## bare monoclinic HfO2(-111), etch step Br2(g) → Br (on 1 Hf and 1 O) + Br (on 2 Hf) (Br2 breaking its Br-Br bond), 1.31 nm² cell
ωB97M-V//r2SCAN+rVV10 results
remark: not checked against measurements
adsorption energy before reaction (negative if bound): -0.67 eV
reaction energy (from the separated reactants to the product): -1.12 eV

## the reaction HCOOH* → CHOH* + O* on Ru(0001) precovered with 5.9 CO per nm², 1.02 nm² cell
harmonic transition-state theory on rev-vdW-DF2 results
remark: this method missed its lab check on clean surfaces' barriers
log10 of the forward rate constant in s⁻¹ (200 °C): 2.7
log10 of the forward rate constant in s⁻¹ (300 °C): 4.5
log10 of the forward rate constant in s⁻¹ (400 °C): 5.7